Relaxed structures from a DFT study of an N vacancy near the interface of Si2N2O on Si(001)

They can include metastable forms and reference structures, such as a clean host or a free molecule. Learned potentials proposed many of the starting structures, and made any amorphous part.

A periodic cell (H8N49O25Si161, charge +1), relaxed in r2SCAN:
243
Lattice="11.5491 0 0 0 11.5491 0 -0.0578 0.2343 28.0609" pbc="T T T"
O 7.339 7.471 0.087
N 11.323 0.209 0.188
N 3.523 3.302 0.433
Si 9.448 3.906 0.741
Si 6.524 11.477 0.662
Si 5.875 7.65 0.845
Si 1.372 0.287 0.941
Si 5.138 3.701 0.938
Si 1.374 7.763 0.898
Si 9.686 0.087 0.998
Si 10.484 7.8 0.978
Si 2.114 3.982 1.256
Si 5.831 1.801 2.106
Si 9.616 5.874 2.078
Si 5.957 9.646 2.095
Si 1.899 9.778 2.066
Si 5.588 5.727 2.171
Si 9.52 2.053 2.258
Si 9.755 9.66 2.251
Si 1.936 5.991 2.378
Si 1.675 2.032 2.468
Si 7.643 5.826 3.442
Si 3.907 9.752 3.387
Si 3.832 1.907 3.498
Si 7.628 1.98 3.601
Si 11.475 5.776 3.593
Si 7.785 9.611 3.565
Si 0.086 9.735 3.624
Si 3.843 5.934 3.694
Si 11.347 2.038 3.762
Si 3.847 3.884 4.868
Si 7.676 3.943 4.887
Si 7.688 7.705 4.915
Si 11.538 7.758 4.922
Si 3.883 7.896 4.922
Si 3.845 11.587 4.892
Si 7.709 11.572 4.911
Si 11.514 0.066 5.016
Si 11.486 3.953 5.048
Si 5.757 3.945 6.248
Si 1.936 0.073 6.289
Si 5.772 0.059 6.256
Si 1.941 3.899 6.266
Si 9.55 3.942 6.328
Si 9.612 7.748 6.297
Si 1.936 7.784 6.268
Si 5.783 7.804 6.306
Si 9.586 11.589 6.336
Si 1.938 1.999 7.641
Si 5.779 2.013 7.598
Si 1.958 5.83 7.61
Si 5.756 5.846 7.643
Si 1.912 9.701 7.646
Si 9.598 1.999 7.651
Si 9.605 5.841 7.685
Si 5.778 9.727 7.66
Si 9.591 9.673 7.683
Si -0.002 2.004 8.983
Si 3.866 2.028 8.98
Si 7.677 2.014 8.996
Si 0.03 5.805 8.977
Si 3.842 5.825 9.013
Si 7.679 5.84 9.027
Si -0.001 9.696 9.011
Si 3.844 9.721 9.007
Si 7.672 9.727 9.044
Si 3.86 0.131 10.349
Si 0.03 7.731 10.312
Si 3.848 7.769 10.324
Si 7.674 7.778 10.349
Si 0.004 0.1 10.351
Si 7.687 0.127 10.385
Si 0.019 3.9 10.386
Si 3.841 3.906 10.406
Si 7.691 3.902 10.399
Si 9.643 7.772 11.628
Si 5.759 0.133 11.744
Si 9.634 0.118 11.71
Si 1.939 0.17 11.705
Si 5.752 7.727 11.689
Si 1.941 7.774 11.685
Si 1.918 3.901 11.802
Si 5.765 3.882 11.771
Si 9.64 3.893 11.751
Si 1.943 9.758 12.949
Si 9.576 5.883 13.005
Si 5.77 9.683 12.952
Si 9.687 9.696 12.966
Si 5.755 5.815 13.091
Si 1.938 5.88 13.091
Si 1.919 1.996 13.246
Si 5.759 2.009 13.226
Si 9.687 1.977 13.17
Si 7.723 9.564 14.212
Si 11.485 6.04 14.32
Si 3.851 9.688 14.277
Si 0.069 9.915 14.318
Si 7.69 5.796 14.425
Si 7.76 1.935 14.514
Si 3.862 5.781 14.493
Si 0.001 2.03 14.681
Si 3.835 1.984 14.672
Si -0.013 8.035 15.616
Si 7.768 11.381 15.619
Si 11.478 4.21 15.725
Si 7.632 7.749 15.717
Si 3.834 7.804 15.663
Si 7.797 3.909 15.846
Si 3.963 11.425 15.829
Si 3.781 3.975 16.078
Si 0.072 11.554 16.067
Si 9.587 8.232 16.9
Si 5.95 10.665 16.904
Si 1.889 7.877 16.962
Si 5.68 8.148 17.051
Si 5.891 3.673 17.19
Si 9.697 4.423 17.246
Si 1.689 4.634 17.187
Si 9.479 11.136 17.205
Si 2.162 11.098 17.313
N 1.687 6.313 17.863
N 1.993 9.4 17.927
N 9.121 9.597 18.049
O 9.373 0.996 18.08
N 6.129 2.179 18.186
H 10.01 3.336 18.19
O 1.157 3.511 18.334
Si 9.766 6.557 18.421
O 5.322 7.224 18.414
N 6.318 4.666 18.618
Si 6.154 0.502 18.72
N 8.266 7.163 19.06
Si 3.157 0.433 19.422
Si 5.532 5.954 19.427
Si 8.89 1.481 19.534
Si 6.67 3.218 19.45
Si 1.171 6.497 19.516
Si 8.284 8.862 19.454
N 11.04 6.913 19.633
Si 1.62 9.422 19.596
N 4.784 11.356 19.623
N 3.086 2.233 19.754
N 7.511 0.505 19.884
Si 1.599 3.325 19.878
H 7.926 6.679 19.885
O 6.789 9.429 19.911
O 0.032 9.535 19.926
N 8.254 3.04 19.988
N 4.205 5.08 20.088
N 2.089 7.867 20.27
N 1.536 5.058 20.37
N 2.315 10.775 20.431
O 10.168 1.312 20.526
Si 4.157 3.335 20.57
O 5.698 2.899 20.749
Si 10.829 8.295 20.673
Si 5.457 10.075 20.706
O 6.306 6.512 20.811
N 9.221 8.756 20.924
Si 2.966 5.34 21.246
N 0.816 2.602 21.27
N 4.693 8.606 21.388
Si 7.464 0.341 21.592
Si 10.785 2.213 21.731
Si 8.331 3.279 21.715
Si 3.041 8.084 21.726
O 9.919 3.59 21.939
N 3.197 3.779 21.923
N 5.993 11.15 21.983
H 7.49 4.4 22.116
Si 5.911 7.498 22.058
O 11.499 8.105 22.149
Si 2.319 10.814 22.132
N 8.704 10.987 22.326
N 7.98 1.769 22.517
N 2.976 6.522 22.466
Si 8.686 9.299 22.452
Si 1.756 3.187 22.573
O 3.548 11.719 22.589
N 7.154 8.51 22.729
N 2.506 9.269 22.841
O 0.989 11.414 22.818
Si 5.042 0.344 23.172
N 10.694 1.46 23.309
Si 9.08 0.716 23.426
N 5.057 2.052 23.426
H 5.933 2.558 23.42
N 5.374 6.417 23.421
N 0.974 4.311 23.621
H 6.74 8.907 23.574
Si 11.088 8.056 23.713
N 2.14 2.095 23.845
O 7.956 6.058 23.847
Si 0.73 1.012 23.935
Si 3.784 6.023 23.945
N 9.738 9.118 23.889
N 10.548 6.48 23.998
Si 3.789 2.624 24.389
Si 11.298 5.055 24.413
N 3.533 4.367 24.549
Si 2.192 9.364 24.526
Si 6.521 5.978 24.575
Si 9.195 5.922 24.837
N 0.885 8.209 24.794
N 5.319 11.359 24.767
H 1.778 10.693 24.856
N 8.489 11.545 24.915
N 9.879 4.336 25.04
Si 1.924 4.167 25.095
H 5.192 10.401 25.062
O 6.548 4.477 25.202
Si 9.206 10.021 25.266
N 3.212 6.822 25.368
O 0.612 0.709 25.514
O 3.452 9.313 25.628
O 6.425 7.117 25.744
N 0.837 5.445 25.877
Si 1.532 7.026 25.857
Si 5.394 0.952 26.039
N 4.064 2.034 25.998
N 6.838 1.944 26.12
O 8.094 9.168 26.099
N 9.788 1.715 26.334
O 8.893 6.649 26.254
O 10.427 10.481 26.251
Si 8.236 0.966 26.375
N 1.666 3.206 26.469
Si 9.747 3.406 26.464
Si 10.977 0.458 26.571
Si 6.855 3.616 26.575
Si 7.686 7.692 26.595
Si 3.56 8.003 26.604
Si 2.963 2.379 27.255
N 8.347 3.864 27.359
Si 0.791 4.364 27.425
N 2 7.714 27.361
O 5.45 11.633 27.426
O 5.746 4.215 27.548
H 10.03 8.177 27.623
N 10.755 3.988 27.716
O 4.722 8.09 27.684
O 2.425 0.956 27.855
N 8.129 0.279 28.004

A periodic cell (H8N49O25Si161, charge +2, net moment 1 μB), relaxed in r2SCAN:
243
Lattice="11.5491 0 0 0 11.5491 0 -0.0578 0.2343 28.0609" pbc="T T T"
O 7.366 7.456 0.115
N 11.311 0.237 0.176
N 3.484 3.365 0.355
Si 6.517 11.466 0.643
Si 9.479 3.895 0.693
Si 1.372 0.35 0.889
Si 5.091 3.703 0.912
Si 5.898 7.622 0.866
Si 1.366 7.781 0.894
Si 9.686 0.095 0.989
Si 10.475 7.808 0.983
Si 2.053 4.042 1.133
Si 1.893 9.819 2.037
Si 5.789 1.801 2.091
Si 9.617 5.863 2.064
Si 5.953 9.641 2.097
Si 9.509 2.066 2.25
Si 5.585 5.706 2.188
Si 9.751 9.668 2.253
Si 1.66 2.104 2.414
Si 1.913 5.997 2.362
Si 7.644 5.813 3.44
Si 3.89 9.762 3.373
Si 3.794 1.919 3.483
Si 7.603 1.986 3.579
Si 11.463 5.784 3.591
Si 7.778 9.623 3.565
Si 0.088 9.756 3.613
Si 11.346 2.05 3.741
Si 3.82 5.929 3.683
Si 3.823 0.048 4.887
Si 3.822 3.886 4.872
Si 7.658 3.938 4.895
Si 7.677 7.705 4.91
Si 11.525 7.772 4.918
Si 3.858 7.899 4.913
Si 7.689 11.584 4.911
Si 11.505 0.083 5.014
Si 11.466 3.959 5.051
Si 1.92 0.079 6.296
Si 5.75 0.068 6.257
Si 9.57 0.055 6.334
Si 1.919 3.901 6.274
Si 5.735 3.943 6.25
Si 9.529 3.942 6.337
Si 1.917 7.79 6.27
Si 5.763 7.808 6.294
Si 9.596 7.759 6.296
Si 5.754 2.016 7.611
Si 1.93 5.837 7.617
Si 5.727 5.851 7.638
Si 1.916 2.002 7.655
Si 9.575 2.003 7.669
Si 9.577 5.852 7.693
Si 1.894 9.704 7.656
Si 5.757 9.728 7.663
Si 9.571 9.684 7.686
Si 3.843 2.031 8.995
Si 7.649 2.017 9.015
Si 11.524 2.01 8.997
Si 0.002 5.811 8.988
Si 3.818 5.828 9.018
Si 7.638 5.847 9.034
Si 3.826 9.723 9.02
Si 11.525 9.7 9.02
Si 7.652 9.731 9.055
Si -0.002 7.737 10.328
Si 3.821 7.767 10.337
Si -0.02 0.102 10.361
Si 3.834 0.133 10.365
Si 7.654 0.128 10.408
Si -0.011 3.907 10.399
Si 3.814 3.913 10.416
Si 7.656 3.914 10.413
Si 7.635 7.781 10.369
Si 9.607 7.736 11.646
Si 9.611 0.115 11.724
Si 1.911 0.178 11.72
Si 5.709 7.749 11.728
Si 1.914 7.774 11.703
Si 5.723 0.143 11.777
Si 1.892 3.909 11.813
Si 5.731 3.895 11.794
Si 9.607 3.899 11.764
Si 9.607 9.67 12.949
Si 5.677 9.708 13.016
Si 1.901 9.764 12.959
Si 5.749 5.829 13.117
Si 1.921 5.879 13.114
Si 9.573 5.861 13.063
Si 9.652 1.987 13.176
Si 1.89 2.007 13.259
Si 5.724 2.024 13.256
Si 7.658 9.556 14.226
Si -0.009 9.841 14.277
Si 11.496 5.985 14.395
Si 3.742 9.748 14.387
Si 7.736 1.937 14.537
Si 3.852 5.823 14.509
Si 7.678 5.776 14.477
Si 3.791 2.026 14.708
Si 11.518 2.056 14.687
Si -0.028 8.002 15.646
Si 7.646 11.375 15.629
Si 7.602 7.75 15.736
Si 3.781 7.826 15.72
Si 7.837 3.885 15.908
Si 0.019 4.186 15.864
Si 11.418 11.52 15.929
Si 3.812 11.524 15.972
Si 3.822 4.027 16.087
Si 9.569 8.207 16.905
Si 5.832 10.681 16.936
Si 1.847 7.888 17.055
Si 5.655 8.172 17.067
Si 5.911 3.645 17.221
Si 9.371 11.116 17.189
Si 9.756 4.399 17.335
Si 1.824 4.653 17.345
Si 1.795 11.18 17.259
N 1.882 9.502 17.938
O 9.308 0.998 18.033
N 1.706 6.331 18.017
N 9.128 9.571 18.057
N 6.107 2.158 18.257
H 10.087 3.331 18.305
O 5.34 7.26 18.434
O 1.573 3.546 18.546
Si 9.8 6.561 18.458
N 6.309 4.665 18.626
Si 6.173 0.47 18.765
N 8.29 7.12 19.094
Si 1.585 2.118 19.361
Si 5.513 5.96 19.41
Si 8.862 1.459 19.511
Si 6.631 3.235 19.507
Si 8.353 8.81 19.48
N 11.048 7.051 19.633
Si 1.632 9.491 19.625
Si 1.144 6.583 19.669
N 4.943 11.179 19.745
N 3.292 1.973 19.841
N 7.523 0.461 19.902
H 7.951 6.637 19.921
O 6.875 9.348 19.929
N 8.221 3.006 20.004
N 4.089 5.138 19.95
O 0.062 9.655 20.007
Si 3.602 0.389 20.341
N 2.137 7.972 20.317
O 10.117 1.179 20.492
Si 4.043 3.406 20.536
N 2.349 10.782 20.5
Si 10.87 8.392 20.722
O 5.614 3.04 20.782
N 1.346 5.356 20.79
O 6.272 6.432 20.831
Si 5.634 9.943 20.809
N 0.775 2.502 20.956
N 9.253 8.754 20.957
Si 3.011 5.466 21.236
N 4.772 8.566 21.439
Si 7.548 0.317 21.616
Si 10.828 2.09 21.636
Si 8.406 3.255 21.719
O 10.011 3.51 21.836
N 3.044 3.844 21.812
Si 1.324 3.92 21.756
Si 3.114 8.136 21.782
Si 5.939 7.409 22.115
N 6.102 11.088 22.062
O 3.657 0.29 22.186
H 7.612 4.396 22.155
O 0.023 8.221 22.183
Si 2.323 10.788 22.199
N 8.777 10.964 22.343
N 8.038 1.751 22.524
N 3.077 6.593 22.502
Si 8.718 9.278 22.491
N 7.186 8.471 22.73
N 2.671 9.337 22.947
O 1.088 11.436 22.916
Si 5.118 0.358 23.143
N 10.755 1.43 23.256
H 6.033 2.543 23.329
Si 9.146 0.699 23.443
N 5.152 2.046 23.355
N 0.817 4.259 23.425
N 5.397 6.376 23.472
H 6.78 8.832 23.597
Si 11.123 8.072 23.739
Si 0.809 1.115 23.941
O 7.95 6.05 23.867
N 10.543 6.498 23.917
N 9.751 9.107 23.928
N 2.231 2.103 23.961
Si 3.788 5.982 23.988
Si 3.894 2.632 24.315
N 3.499 4.32 24.399
Si 11.325 5.102 24.415
Si 1.901 3.675 24.645
Si 6.535 5.938 24.622
Si 2.232 9.38 24.625
N 5.124 11.376 24.742
Si 9.222 5.941 24.815
N 0.93 8.226 24.802
N 8.48 11.524 24.908
N 9.882 4.347 24.998
H 4.983 10.417 25.039
H 1.84 10.714 24.966
O 6.534 4.424 25.2
Si 9.202 10.007 25.292
N 3.22 6.766 25.414
O 0.584 0.718 25.493
O 3.501 9.268 25.698
O 6.441 7.063 25.8
N 0.649 5.564 25.875
Si 1.523 6.993 25.867
Si 5.364 0.957 26.045
N 4.133 2.122 25.983
N 6.832 1.909 26.112
O 8.074 9.162 26.114
O 8.934 6.669 26.24
N 9.772 1.716 26.291
N 1.629 3.269 26.313
O 10.412 10.486 26.279
Si 8.235 0.954 26.363
Si 9.751 3.415 26.419
Si 10.964 0.473 26.553
Si 6.854 3.582 26.577
Si 7.707 7.674 26.616
Si 3.569 7.933 26.645
Si 2.929 2.467 27.144
Si 0.776 4.436 27.244
N 8.353 3.848 27.336
N 1.998 7.696 27.377
O 5.448 11.595 27.4
O 5.775 4.208 27.566
H 10.011 8.193 27.634
N 10.774 3.96 27.674
O 4.729 8.021 27.728
O 2.396 1.045 27.786
N 8.127 0.28 28.005

A periodic cell (H8N49O25Si161, charge +3), relaxed in r2SCAN:
243
Lattice="11.5491 0 0 0 11.5491 0 -0.0578 0.2343 28.0609" pbc="T T T"
O 7.378 7.451 0.115
N 11.322 0.231 0.178
N 3.493 3.358 0.358
Si 6.532 11.46 0.639
Si 9.49 3.889 0.689
Si 1.384 0.344 0.887
Si 5.099 3.694 0.913
Si 5.911 7.616 0.862
Si 1.379 7.773 0.891
Si 9.7 0.089 0.987
Si 10.486 7.803 0.984
Si 2.062 4.037 1.13
Si 1.905 9.81 2.042
Si 5.798 1.793 2.101
Si 9.629 5.856 2.067
Si 5.963 9.634 2.1
Si 5.601 5.7 2.192
Si 9.521 2.062 2.253
Si 9.764 9.661 2.257
Si 1.674 2.099 2.419
Si 1.925 5.99 2.365
Si 7.657 5.805 3.442
Si 3.902 9.757 3.374
Si 3.805 1.909 3.487
Si 7.615 1.979 3.581
Si 11.474 5.779 3.592
Si 7.789 9.618 3.564
Si 0.101 9.751 3.616
Si 11.358 2.042 3.742
Si 3.834 5.921 3.683
Si 3.832 3.88 4.879
Si 7.668 3.933 4.901
Si 7.69 7.698 4.912
Si 11.537 7.765 4.922
Si 3.869 7.892 4.916
Si 3.836 11.589 4.895
Si 7.701 11.576 4.917
Si 11.518 0.076 5.021
Si 11.479 3.955 5.056
Si 1.933 0.072 6.301
Si 5.763 0.063 6.262
Si 1.93 3.893 6.279
Si 5.747 3.935 6.255
Si 9.541 3.934 6.339
Si 1.929 7.784 6.272
Si 5.775 7.802 6.293
Si 9.607 7.755 6.297
Si 9.582 11.599 6.338
Si 5.764 2.009 7.618
Si 1.94 5.832 7.621
Si 5.739 5.846 7.64
Si 1.927 1.994 7.661
Si 9.587 1.996 7.673
Si 9.589 5.848 7.694
Si 1.907 9.696 7.659
Si 5.77 9.721 7.665
Si 9.584 9.678 7.688
Si -0.014 2.004 9
Si 3.855 2.025 8.999
Si 7.661 2.011 9.019
Si 0.012 5.804 8.988
Si 3.83 5.821 9.018
Si 7.65 5.838 9.033
Si -0.013 9.694 9.02
Si 3.838 9.718 9.02
Si 7.665 9.724 9.056
Si 0.009 7.732 10.326
Si 3.832 7.762 10.336
Si -0.009 0.095 10.362
Si 3.844 0.124 10.366
Si 7.665 0.12 10.408
Si -0.001 3.902 10.398
Si 3.824 3.907 10.416
Si 7.667 3.909 10.414
Si 7.647 7.775 10.367
Si 9.618 7.728 11.646
Si 9.622 0.108 11.725
Si 1.922 0.173 11.72
Si 5.722 7.742 11.728
Si 1.924 7.769 11.7
Si 5.734 0.136 11.778
Si 1.902 3.904 11.812
Si 5.742 3.889 11.795
Si 9.619 3.893 11.763
Si 9.616 9.662 12.946
Si 5.687 9.7 13.015
Si 1.91 9.759 12.955
Si 5.761 5.823 13.116
Si 1.932 5.874 13.11
Si 9.583 5.854 13.061
Si 9.661 1.982 13.173
Si 1.9 2.003 13.255
Si 5.734 2.016 13.254
Si 7.671 9.546 14.229
Si 0.003 9.838 14.277
Si 11.508 5.98 14.395
Si 3.75 9.745 14.387
Si 7.746 1.929 14.537
Si 3.86 5.82 14.508
Si 7.69 5.766 14.478
Si 3.8 2.021 14.709
Si -0.021 2.052 14.686
Si -0.022 7.997 15.643
Si 7.65 11.368 15.625
Si 7.609 7.74 15.738
Si 3.789 7.822 15.717
Si 7.847 3.876 15.907
Si 0.027 4.181 15.861
Si 11.427 11.518 15.926
Si 3.817 11.519 15.972
Si 3.833 4.022 16.082
Si 9.579 8.2 16.906
Si 5.838 10.675 16.937
Si 1.855 7.887 17.059
Si 5.662 8.166 17.069
Si 5.92 3.636 17.225
Si 9.38 11.109 17.191
Si 9.766 4.393 17.336
Si 1.834 4.651 17.347
Si 1.798 11.185 17.273
N 1.887 9.5 17.938
O 9.314 0.992 18.028
N 1.716 6.327 18.015
N 9.137 9.564 18.052
N 6.117 2.151 18.256
H 10.105 3.324 18.302
O 5.35 7.252 18.432
O 1.585 3.534 18.538
Si 9.812 6.554 18.462
N 6.321 4.658 18.624
Si 6.184 0.464 18.768
N 8.3 7.114 19.089
Si 1.603 2.112 19.363
Si 5.524 5.953 19.411
Si 8.874 1.452 19.51
Si 6.645 3.229 19.507
Si 8.363 8.803 19.482
N 11.059 7.044 19.633
Si 1.642 9.485 19.628
Si 1.156 6.578 19.672
N 4.954 11.17 19.743
N 3.307 1.965 19.838
N 7.535 0.455 19.9
N 4.1 5.129 19.948
H 7.958 6.63 19.916
O 6.884 9.341 19.923
N 8.236 3 20
O 0.071 9.649 20.005
Si 3.615 0.381 20.344
N 2.148 7.966 20.316
O 10.132 1.169 20.485
Si 4.057 3.399 20.537
N 2.36 10.777 20.5
Si 10.88 8.386 20.723
O 5.628 3.033 20.782
N 1.359 5.346 20.786
O 6.285 6.425 20.829
Si 5.646 9.934 20.809
N 0.789 2.492 20.951
N 9.263 8.746 20.957
Si 3.023 5.457 21.235
N 4.784 8.558 21.437
Si 7.56 0.31 21.615
Si 10.841 2.079 21.631
Si 8.423 3.25 21.716
O 10.029 3.502 21.83
N 3.056 3.836 21.811
Si 1.336 3.911 21.754
Si 3.127 8.129 21.783
Si 5.952 7.401 22.115
N 6.114 11.081 22.059
O 3.67 0.282 22.185
H 7.629 4.392 22.153
O 0.035 8.216 22.183
Si 2.336 10.78 22.199
N 8.79 10.956 22.341
N 8.053 1.745 22.52
N 3.087 6.585 22.501
Si 8.729 9.271 22.492
N 7.196 8.467 22.728
N 2.685 9.33 22.947
O 1.101 11.428 22.917
Si 5.132 0.351 23.142
N 10.769 1.423 23.254
H 6.045 2.539 23.318
Si 9.16 0.693 23.439
N 5.167 2.038 23.356
N 0.829 4.25 23.422
N 5.409 6.369 23.471
H 6.784 8.836 23.588
Si 11.135 8.065 23.738
Si 0.823 1.108 23.94
O 7.961 6.044 23.868
N 10.555 6.492 23.916
N 9.763 9.1 23.929
N 2.244 2.095 23.96
Si 3.8 5.975 23.987
Si 3.908 2.626 24.312
N 3.511 4.314 24.398
Si 11.336 5.095 24.411
Si 1.913 3.668 24.641
Si 6.545 5.933 24.622
Si 2.245 9.373 24.625
N 5.138 11.368 24.742
Si 9.234 5.936 24.814
N 0.942 8.22 24.802
N 8.495 11.518 24.907
N 9.893 4.341 24.997
H 4.995 10.409 25.038
H 1.852 10.708 24.968
O 6.544 4.421 25.204
Si 9.215 10 25.292
N 3.231 6.757 25.414
O 0.598 0.714 25.494
O 3.513 9.261 25.701
O 6.451 7.059 25.801
N 0.66 5.557 25.873
Si 1.534 6.986 25.864
Si 5.377 0.95 26.042
N 4.146 2.115 25.983
N 6.845 1.902 26.114
O 8.087 9.159 26.119
O 8.946 6.664 26.241
N 9.785 1.711 26.296
N 1.642 3.262 26.312
O 10.423 10.48 26.283
Si 8.249 0.948 26.358
Si 9.763 3.41 26.417
Si 10.976 0.466 26.55
Si 6.866 3.576 26.577
Si 7.719 7.669 26.614
Si 3.582 7.925 26.644
Si 2.941 2.46 27.14
Si 0.787 4.43 27.238
N 8.366 3.843 27.337
N 2.009 7.687 27.378
O 5.46 11.591 27.402
O 5.789 4.195 27.573
H 10.022 8.188 27.636
N 10.787 3.953 27.676
O 4.737 8.014 27.733
O 2.41 1.04 27.792
N 8.14 0.275 28.008

A periodic cell (H8N49O25Si161, charge +1), relaxed in r2SCAN:
243
Lattice="11.5491 0 0 0 11.5491 0 -0.0578 0.2343 28.0609" pbc="T T T"
O 7.329 7.458 0.112
N 11.313 0.228 0.172
N 3.498 3.354 0.365
Si 9.484 3.891 0.747
Si 6.51 11.49 0.676
Si 1.373 0.353 0.888
Si 5.101 3.714 0.933
Si 5.86 7.642 0.858
Si 1.392 7.805 0.897
Si 9.688 0.094 0.999
Si 10.495 7.803 0.972
Si 2.078 4.028 1.176
Si 1.907 9.832 2.042
Si 5.81 1.816 2.107
Si 9.634 5.871 2.074
Si 5.952 9.648 2.099
Si 5.578 5.723 2.188
Si 9.76 9.661 2.244
Si 9.521 2.051 2.273
Si 1.677 2.085 2.427
Si 1.939 6.008 2.36
Si 7.651 5.819 3.437
Si 3.902 9.762 3.387
Si 3.815 1.917 3.495
Si 7.618 1.982 3.601
Si 11.488 5.783 3.59
Si 7.788 9.611 3.562
Si 0.097 9.751 3.611
Si 3.832 5.933 3.702
Si 11.365 2.04 3.752
Si 3.845 0.044 4.894
Si 3.847 3.883 4.876
Si 7.681 3.941 4.891
Si 7.694 7.701 4.912
Si 0.001 7.768 4.914
Si 3.882 7.899 4.924
Si 7.707 11.57 4.912
Si 11.524 0.071 5.016
Si 11.495 3.953 5.043
Si 1.941 0.066 6.297
Si 5.774 0.052 6.265
Si 1.944 3.892 6.273
Si 5.762 3.938 6.255
Si 9.559 3.936 6.327
Si 9.621 7.747 6.293
Si 1.94 7.783 6.274
Si 5.788 7.799 6.307
Si 9.591 11.588 6.334
Si 1.944 1.992 7.649
Si 5.788 2.005 7.61
Si 1.965 5.823 7.613
Si 5.764 5.84 7.649
Si 9.605 1.993 7.656
Si 9.615 5.835 7.683
Si 1.921 9.693 7.658
Si 5.787 9.717 7.674
Si 9.599 9.669 7.685
Si 0.005 1.992 8.99
Si 3.871 2.015 8.99
Si 7.689 1.999 9.011
Si 0.038 5.792 8.981
Si 3.848 5.812 9.02
Si 7.692 5.827 9.033
Si 0.005 9.682 9.021
Si 3.852 9.705 9.023
Si 7.688 9.711 9.061
Si 0.04 7.712 10.321
Si 3.856 7.748 10.341
Si 0.013 0.087 10.36
Si 3.866 0.119 10.363
Si 7.702 0.112 10.408
Si 0.029 3.887 10.393
Si 3.849 3.893 10.416
Si 7.706 3.889 10.412
Si 7.698 7.755 10.369
Si 9.656 0.097 11.735
Si 1.943 0.153 11.72
Si 1.945 7.749 11.702
Si 5.766 7.7 11.699
Si 9.669 7.733 11.659
Si 5.763 0.117 11.76
Si 1.926 3.883 11.814
Si 5.775 3.865 11.781
Si 9.657 3.874 11.767
Si 1.943 9.736 12.959
Si 5.769 9.657 12.956
Si 9.71 9.665 12.983
Si 5.776 5.79 13.11
Si 9.613 5.842 13.053
Si 1.946 5.854 13.116
Si 5.771 1.996 13.244
Si 9.715 1.964 13.194
Si 1.926 1.981 13.263
Si 7.73 9.538 14.198
Si 3.847 9.652 14.284
Si -0.03 5.975 14.395
Si 0.085 9.863 14.355
Si 7.782 1.917 14.521
Si 3.876 5.765 14.506
Si 7.711 5.758 14.452
Si 0.027 2.013 14.726
Si 3.838 1.97 14.689
Si 7.79 11.356 15.6
Si 7.627 7.731 15.706
Si 3.814 7.776 15.691
Si -0.001 7.983 15.667
Si 3.972 11.398 15.822
Si 7.834 3.871 15.881
Si -0.001 4.168 15.86
Si 3.801 3.97 16.099
Si 0.079 11.523 16.086
Si 9.566 8.22 16.897
Si 5.971 10.654 16.877
Si 1.885 7.827 17.043
Si 5.683 8.15 17.033
Si 5.905 3.64 17.19
Si 9.476 11.116 17.212
Si 9.721 4.401 17.319
Si 1.773 4.644 17.34
Si 2.175 11.041 17.305
N 1.685 6.295 18.032
N 1.98 9.368 17.956
O 9.335 0.991 18.067
N 9.114 9.579 18.059
N 6.093 2.154 18.227
H 10.043 3.349 18.305
Si 9.722 6.568 18.435
O 5.317 7.231 18.399
O 1.402 3.595 18.605
N 6.314 4.654 18.61
Si 6.171 0.453 18.713
N 8.221 7.147 19.081
Si 3.247 0.242 19.387
Si 5.516 5.951 19.385
Si 8.85 1.448 19.531
Si 6.646 3.218 19.465
Si 8.275 8.845 19.463
Si 1.056 6.595 19.647
N 10.961 7.033 19.627
Si 1.601 9.436 19.622
N 4.842 11.213 19.589
N 3.222 1.971 19.78
N 7.492 0.464 19.891
Si 1.767 2.822 19.947
N 4.101 5.075 19.937
H 7.902 6.673 19.921
O 6.786 9.374 19.912
N 8.218 3.004 20.007
O 0.021 9.611 19.96
N 2.066 7.912 20.313
N 2.344 10.749 20.448
O 10.099 1.205 20.535
Si 4.108 3.33 20.522
Si 10.79 8.387 20.707
Si 5.482 10.006 20.721
O 5.656 2.997 20.774
N 1.256 5.38 20.796
O 6.222 6.442 20.82
N 9.182 8.79 20.941
Si 2.962 5.454 21.138
N 0.622 2.663 21.163
N 4.692 8.576 21.394
Si 7.453 0.312 21.604
N 2.853 3.759 21.597
Si 10.684 2.122 21.736
Si 8.29 3.26 21.735
Si 3.045 8.107 21.757
O 9.883 3.547 21.939
Si 1.146 4.102 21.943
N 5.99 11.1 21.982
H 7.46 4.39 22.128
Si 5.877 7.443 22.088
O 11.47 8.175 22.171
Si 2.338 10.829 22.151
N 3.054 6.528 22.446
N 8.677 10.972 22.359
N 7.96 1.747 22.524
Si 8.648 9.287 22.488
O 3.558 11.734 22.614
N 7.133 8.461 22.738
O 1.012 11.474 22.781
N 2.512 9.289 22.855
Si 5.063 0.307 23.175
N 10.667 1.427 23.311
N 5.11 2.024 23.315
H 6.004 2.486 23.427
Si 9.054 0.694 23.464
N 5.354 6.393 23.454
N 0.799 4.407 23.571
H 6.754 8.771 23.635
Si 11.067 8.087 23.746
O 7.911 6.038 23.845
Si 0.761 1.071 23.906
N 2.144 2.133 23.942
N 9.7 9.132 23.919
Si 3.754 5.966 23.962
N 10.492 6.523 23.993
Si 3.848 2.577 24.275
N 3.481 4.284 24.29
Si 2.203 9.372 24.54
Si 11.29 5.188 24.597
Si 6.494 5.965 24.608
Si 1.896 3.669 24.673
Si 9.152 5.932 24.831
N 0.892 8.237 24.796
N 5.32 11.377 24.786
H 1.842 10.722 24.87
N 8.446 11.539 24.94
N 9.858 4.363 25.066
H 5.187 10.422 25.093
O 6.527 4.468 25.231
Si 9.167 10.021 25.299
N 3.171 6.732 25.401
O 0.566 0.693 25.472
O 3.506 9.245 25.576
O 6.392 7.12 25.758
N 4.103 2.101 25.95
Si 1.489 7.043 25.903
N 0.562 5.66 26.043
Si 5.385 0.978 26.061
N 6.834 1.954 26.137
O 8.049 9.172 26.125
N 9.767 1.718 26.311
N 1.642 3.338 26.335
O 8.845 6.651 26.253
O 10.389 10.483 26.277
Si 8.223 0.974 26.393
Si 9.744 3.409 26.476
Si 10.957 0.465 26.553
Si 6.858 3.62 26.608
Si 7.653 7.691 26.615
Si 3.572 7.956 26.591
Si 2.933 2.479 27.148
Si 0.769 4.457 27.322
N 8.351 3.854 27.39
N 2.019 7.777 27.366
O 5.426 11.655 27.444
O 5.764 4.246 27.578
H 10.026 8.166 27.621
N 10.781 3.921 27.729
O 4.727 8.063 27.681
O 2.37 1.061 27.763
N 8.117 0.291 28.021
